Simulation summary

crystal  theory  remark  result
single aluminum adatom at the B-type step edge, with its triangular microfacet, on copper (111)  transition-state theory on PBEsol with r2SCAN+rVV10's prefactor  the same calculation in r2SCAN+rVV10 missed its lab check on barriers; the adatom is metastable, as it's lower once it enters or rearranges the surface; only a scale, as the barrier is under 3 kT  rate constant k(25 °C) per path for terrace hops 4.7e+11 s⁻¹; rate constant k(100 °C) per path for terrace hops 6.7e+11 s⁻¹; rate constant k(250 °C) per path for terrace hops 9.9e+11 s⁻¹; rate constant k(400 °C) per path for terrace hops 1.2e+12 s⁻¹
single Rh adatom at an Si-substituted B-type step of Rh(111), with every second edge atom replaced by Si  transition-state theory on RPBE with PBEsol's prefactor  the same calculation in r2SCAN+rVV10 missed its lab check on barriers; the added element's arrangement is assumed  rate constant k(25 °C) per path for terrace hops 4.1e+09 s⁻¹; rate constant k(100 °C) per path for terrace hops 1.4e+10 s⁻¹; rate constant k(250 °C) per path for terrace hops 6.1e+10 s⁻¹